Computed values

Q: What does DD-r2SCAN give for Al on Zr's site in monoclinic ZrO2 (P21/c) (net spin 2 μB at charge +1 and 1 μB at charge 0) (remark: the same atoms are lower as another defect)?
A: The configuration coordinate displacement ΔQ for the +1/0 transition is 2.40 amu^½ Å and the max. atomic displacement, +1/0 is 0.13 angstrom.

Q: What does r2SCAN+rVV10 give for aniline adsorbed on (0001) face of ruthenium with atomic oxygen adsorbed in one of every four hcp hollows (2×2 periodicity) (1.01 nm² supercell) (remark: not checked against measurements)?
A: The molecular adsorption energy, E(surface + molecule) − E(surface) − E(molecule) is -1.77 eV.

Task: estimate the DD-r2SCAN result for Os incorporated on the Hf sublattice in monoclinic HfO2 (μ_tot(q = -2) = 0 μB, μ_tot(q = -3) = 1 μB) (remark: a lower electronic state was found; one charge is never the lowest (negative U); one vibration describes it poorly; such barriers missed their lab check, and real ones can be far lower).
Answer: classical e⁻ capture barrier (CCD curve crossing, q_initial = -2) 1.45 eV

Task: estimate the detailed balance with unit sticking on RPBE//rev-vdW-DF2 result for MoO2Br2 adsorbed on Mo(111) (remark: the same calculation in rev-vdW-DF2 missed its lab check on binding energies).
Answer: log10(k_des/s⁻¹) at 200 °C -29.1, log10(k_des/s⁻¹) at 300 °C -20.8 and log10(k_des/s⁻¹) at 400 °C -15.1

Task: estimate the HSE06 ΔSCF result for a Si atom (bonded to 1 O at 1.64 Å and 3 Si at 2.30 to 2.37 Å; bonded to the added O; 0.8 Å into the Si from the interface) at a Si dangling bond (backed by three Si, a centre of the Pb family) with added OH (charge 0; 0.3 Å into the Si from the interface) in a stack of SiO2 on Si(001) (model 3) (remark: atoms' shifts narrowly missed their lab check; one small model of the interface; includes a wider rearrangement of the stack; atoms move off their sites; the frozen core made Si's shifts 12% too large in test molecules).
Answer: ΔBE(Si 2p) vs. the interior mean of defect-free Si 0.55 eV

Q: What does r2SCAN on PBEsol geometries give for amorphous Al3Hf (melt-quenched) (remark: a learned potential made the glass)?
A: The DOS at E_F is 0.43 states/(eV atom) and the energy above the I4/mmm crystal is 0.235 eV/atom.

Task: estimate the r2SCAN-D4//ωB97X-D3(BJ) result for gaseous Mo(CH2CHCH2)Cp(CO).
Answer: triplet energy relative to the singlet state 9.8 kJ mol⁻¹

Task: estimate the r²SCAN result for an O atom (bonded to 2 In and 2 Zn; 3.99 Å from the defect) at interstitial H (charge -1; as a hydroxyl; nearest metals Ga at 2.4 Å, In at 2.6 Å, In at 2.7 Å, Ga at 2.7 Å and Ga at 2.9 Å) in amorphous InGaZnO4 of low density (5.53 g/cm³) (remark: not checked against measurements; a learned potential made the glass; metals trap two of the electrons, and in HSE06 such forms are almost never as stable as charge +1; without the cell's charged background, about 0.2 eV higher per unit of positive charge; with the core hole its sign may differ).
Answer: ΔE_B(O 1s, initial state) with respect to the pristine-film O average 0.04 eV and O 1s binding energy shift without final-state effects, relative to the same atom in the absence of the defect 0.19 eV